First-principles data

LAK predicts that FeB-type TiSi has a N(E) within ~0.4 eV of EF of 0.354 states/eV per atom.
DFT-HSE06 gives a neutral I vacancy in CsTlClI (P4mm) (32-atom cell) a calculated largest gap near EF of 2.089 eV, a cell spin magnetic moment of 1 μB and a largest on-site spin moment of 0.043 μB.
DFT-PBE gives substitutional Zr (ZrTi) in α-Ti (P6_3/mmc, hexagonal) (substitution level 1/36) an a of 2.947 angstrom, a c of 4.672 angstrom, a doped-site bond distance d_avg, averaged over the 12 nearest neighbours of 2.966 angstrom and a change in cell volume per atom of 0.983 %.
DFT-PBEsol predicts that Se replacing Br (SeBr) in rocksalt AgBr (substitution level 1/16) has an a of 5.674 angstrom, a doped-site bond distance d_avg, averaged over the 6 nearest neighbours of 2.629 angstrom and a change in cell volume per atom of 0.012 %.